Calculated properties

Ca3SiO [Imma], -0.5% uniaxial strain along [010]; r2SCAN; energy relative to the unstrained cell: 0.250 meV/atom; uniaxial stress, positive in tension: -0.642 GPa
CuAl2-type NiTa2; r2SCAN; density of states within about 0.2 eV of the Fermi level: 0.882 states/eV per atom
SrLi2Na2P2 [#166]; r2SCAN; lattice constant a: 4.443 Å; lattice constant c: 25.53 Å; density: 2.390 g/cm³; mean distance to the nearest neighbour: 2.764 Å
Ta5Mn4Fe [P4/mmm]; PBEsol; volume: 13.8 Å³/atom
Fe2Rh5Pt [I4/mmm], -1.5% biaxial strain in the (001) plane; r2SCAN; strain normal to the (001) plane: 1.715 %
PbSb2S4 [#166]; rev-vdW-DF2; energy of formation: -0.43 eV/atom
Pd2Co [#71], (001)-plane biaxial strain: +2.25%; r2SCAN; density of states within about 0.2 eV of the Fermi level: 0.612 states/eV per atom; mean Fermi velocity: 4.938 10⁵ m/s; spin polarisation near the Fermi level: -59.16 %; largest spin moment on one atom: 2.270 μB; energy relative to the unstrained cell: 11.59 meV/atom; mean in-plane stress, positive in tension: 5.870 GPa
CuZnHgBTe4 [I-4]; PET-OMAD-S (machine-learned potential); lowest optical phonon at the zone centre (negative if imaginary): 34.47 cm⁻¹
Rb2AgCoCl6 [P-3m1]; HSE06; calculated smallest direct gap: 2.457 eV
AsTe [#225]; HSE06; volume: 25.0 Å³/atom
NbLiS3 [#148]; r2SCAN; volume: 19.7 Å³/atom
Ca2CdZnSe4 [Pmm2]; PBEsol; median energy of the optical transitions: 4.983 eV; energy relative to the I-42m order: 5.613 meV/atom
Al4Cu2Ag [#65]; HSE06; density of states within about 0.2 eV of the Fermi level: 0.236 states/eV per atom
MoPtAl [Cmmm]; r2SCAN; volume: 15.2 Å³/atom
AlCoIrMn [#129], ε_[001] = +2.4%, uniaxial; MS-B86bl; net moment: 1.08 μB/atom
Ti2PbBaO6 [#38], under uniaxial strain of +2.4% in the [010] direction, other dimensions fixed; PBEsol; calculated band gap: 2.39 eV
Na9PTe3 [#221]; PBEsol+D3(BJ) (remark: doubtful); hole mass (harmonic mean over directions): 1.034 m_e
C28F14O6 [#14]; rVV10; lowest optical phonon at the zone centre (negative if imaginary): 14.91 cm⁻¹
Al2Mo [#139]; HISS (remark: without LO-TO splitting); top optical phonon: 336 cm-1
SnCd2GeAs4 [#40]; PET-OMat-S (machine-learned potential); bulk modulus: 45 GPa
SnGe5Se6 [#10]; WC (remark: doubtful: it includes the strain energy of another functional's geometry); energy of formation: -0.28 eV/atom
Cu4Au5Pd [#65]; PBEsol; elastic Debye temperature: 236.4 K
GaAg7 [#69]; r2SCAN; volume: 17.1 Å³/atom
NbTa2Ge3C6 [#156]; MACE-MPA-0 (machine-learned potential) (remark: without LO-TO splitting); top optical phonon: 620 cm-1
MoPt2Se5Te [Cm], +1.5% uniaxial strain along [010]; optPBE-vdW; energy relative to the unstrained cell: 1.540 meV/atom; uniaxial stress, positive in tension: 1.386 GPa
CaCuFeGe2 [I-4m2]; PBEsol+DMFT (remark: not the ground state); largest lasting moment of a d shell in the paramagnet: 1.447 μB; largest instantaneous moment of a d shell: 2.123 μB; mass enhancement of the quasiparticles: 2.876
Ni4Pt3PdFe6 [#1]; r2SCAN; energy of formation: -0.15 eV/atom
Al6Ag6WMoTi2 [#69]; WC; density of states within about 0.4 eV of the Fermi level: 0.702 states/eV per atom
C3H9ISn [#11], at 4.5 GPa; rVV10 (remark: doubtful: the cells may differ in a second way, such as a distortion that only some of them made, so their differences needn't come from the stated change); lowest optical phonon at the zone centre (negative if imaginary): -153.1 cm⁻¹
C10H2Cl2O2S2 [#14], at 6 GPa; N12-SX; calculated smallest direct gap: 0.926 eV
Ni4Ge [P-1]; PBEsol (remark: without LO-TO splitting); top optical phonon: 299 cm-1
rhombohedral FeBiO3 [#161], +5.4% [0001]/[11-20] shear strain; PBEsol+DMFT; calculated band gap: 2.96 eV